Compound & Case & Functional & Remark & Result \\
\hline
C in-diffusion at the Al-terminated (110) surface of γ-TiAl & indices of the four-atom cell, 1.5 C atoms/nm², from its most stable site up to 2.15 Å deep to that 2.15 to 5 Å deep & rev-vdW-DF2 + harmonic transition-state theory & not checked against measurements; a whole plane shifted sideways, so it may depend on the slab's size & log10 of the rate coefficient in 1/s at 200 °C -13.2; log10 of the rate coefficient in 1/s at 300 °C -8.5; log10 of the rate coefficient in 1/s at 400 °C -5.3 \\
outward transport of sulfur atoms at the NiSi2 (111) facet terminated by silicon & initial state: most stable subsurface site down to 2.58 Å, final state: most stable surface site, 2.0 S atoms nm⁻² & BEEF-vdW + harmonic transition-state theory on rescaled rev-vdW-DF2 geometries and vibrations & not checked against measurements; a host atom moved far off its site; metastable, as a structure with a displaced host atom lies lower; the saddle leads to a state with a displaced host atom & log10 of the rate coefficient in 1/s at 200 °C 12.0; log10 of the rate coefficient in 1/s at 300 °C 12.2; log10 of the rate coefficient in 1/s at 400 °C 12.3 \\
inward migration of Cl at Si-terminated C49-TiSi2(021) & axes a < c < b, 1.2 Cl atoms/nm², from its most stable site on the surface to that up to 2.37 Å deep & r²SCAN+rVV10 + harmonic transition-state theory on rescaled rev-vdW-DF2 geometries and vibrations & not checked against measurements; the real surface would probably be partly covered by its own adatoms; the saddle leads to a state with a displaced host atom & log10 of the rate coefficient in 1/s at 200 °C -62.6; log10 of the rate coefficient in 1/s at 300 °C -49.6; log10 of the rate coefficient in 1/s at 400 °C -40.4 \\
InGaZnO4 with an amorphous structure & reaction Ga-O + CH3OH → Ga-OCH3 + H-O of one molecule with one Ga-O bond, one bond chosen for a low-lying TS, d(Ga–O) = 1.84 Å, ∠Ga–O–Ga = 114° and 152° from this bond, 4 O on the attacked Ga, 3 Ga on the leaving O & transition-state theory on r²SCAN+rVV10 & not checked against measurements; a learned potential made the glass; other bonds change too; may be several orders of magnitude too high; the search is unsure in glasses with a metal; includes the molecule's move from another atom, where it may react more easily; the attacked bond doesn't fully break; a higher saddle may lie on the way; no tunnelling or back reaction & log10 of the first-order rate constant in s⁻¹ at 25 °C for a molecule adjacent to the bond 6.2 \\
near-surface diffusion of atomic H into the Mo(100) slab & surface → subsurface (0–2.15 Å) step for the most weakly bound of 10.1 H nm⁻² (8/cell), between the most stable sites of each, other adatoms on the surface, no tunneling & RPBE + harmonic transition-state theory on rescaled rev-vdW-DF2 geometries and vibrations & not checked against measurements; the saddle leads to a state with another adatom moved & log10 of the rate coefficient in 1/s at 200 °C 3.6; log10 of the rate coefficient in 1/s at 300 °C 5.3; log10 of the rate coefficient in 1/s at 400 °C 6.5 \\
near-surface F diffusion into the Sc-terminated ScSi(010) slab & c < a < b setting, F overlayer of 5.2 nm⁻² (3/cell), least-bound adatom moving from its lowest-energy surface site to its lowest-energy site at depth ≤ 2.15 Å, the rest remaining on the surface & BEEF-vdW + harmonic transition-state theory on rescaled rev-vdW-DF2 geometries and vibrations & not checked against measurements; a lower route may have been missed; the saddle leads to a state with another adatom moved & log10 of the rate coefficient in 1/s at 200 °C -21.2; log10 of the rate coefficient in 1/s at 300 °C -15.5; log10 of the rate coefficient in 1/s at 400 °C -11.4 \\
outward diffusion of H at the W(100) surface & 1.2 H atoms/nm², from its most stable site 2.15 to 4.3 Å deep to that up to 2.15 Å deep, no tunneling & RPBE + harmonic transition-state theory on rescaled rev-vdW-DF2 geometries and vibrations & the same calculation in rev-vdW-DF2 missed its lab check & log10 of the rate coefficient in 1/s at 200 °C 10.0; log10 of the rate coefficient in 1/s at 300 °C 10.6; log10 of the rate coefficient in 1/s at 400 °C 11.0 \\
inward hopping of N atoms at the NiAl(110) surface with Al/Ni termination & initial state: most stable subsurface site down to 2.15 Å, final state: most stable site 2.15–4.3 Å deep, moving atom: the most weakly adsorbed of 7 N per cell (10.0 nm⁻²), others remain adsorbed & r²SCAN+rVV10 + harmonic transition-state theory on rescaled rev-vdW-DF2 geometries and vibrations & not checked against measurements; the layer reconstructs the surface, and other reconstructions may be lower & log10 of the rate coefficient in 1/s at 200 °C 8.8; log10 of the rate coefficient in 1/s at 300 °C 9.6; log10 of the rate coefficient in 1/s at 400 °C 10.1 \\